Simulation summary

With hybrid DFT (HSE06), we obtain for tetragonal Fe2Co3Pt (space group P4mm) (remark: doubtful: the cell isn't fully relaxed) a DOS within ~0.2 eV of E_F of 0.449 states/eV per atom, a DOS spin polarization near E_F of -49.37 % and a maximum atom-resolved spin moment of 3.394 μ_B. With HSE03, we obtain for Heusler ScPd2Sn (space group Fm-3m) (+2% uniaxial strain along [001]) a DOS within ~0.2 eV of E_F of 0.384 states/eV per atom and a Fermi-surface average of v_F of 6.174 10⁵ m/s. Calculations on tetragonal Hf2NbAg (space group P4/mmm) with rev-vdW-DF2 yield a DOS within ~0.2 eV of E_F of 0.976 states/eV per atom and a Fermi-surface average of v_F of 3.688 10⁵ m/s. Calculations on orthorhombic Zr2TiTe2 (space group Cmcm) with PET-OMAD-S (machine-learned potential) (remark: doubtful: it includes the strain energy of another functional's geometry) yield a ΔH_f of -0.65 eV atom⁻¹. With DFT (r2SCAN), we obtain for MgHgS2 (space group I41/amd) a V/N of 19.7 A^3/atom. Calculations on trigonal Hf2TaSe3Te3 (space group P3m1) ((0001) in-plane biaxial strain of -4.5%) with HSE06+D3(BJ) yield a V/N of 22.7 A^3/atom. Calculations on monoclinic CoAsO4 (space group C2/m) ((100) plane strained biaxially by +2.4%, remaining dimensions unchanged) with r2SCAN+D3(BJ) yield a mean nearest-neighbour distance of 1.870 angstrom, a min. As–1NN distance of 1.825 angstrom and a maximum first-shell As–neighbour separation r_max of 1.915 angstrom. With r2SCAN+rVV10, we obtain for Mn2AlPd9 (space group P-3m1) a V/N of 14.5 A^3/atom.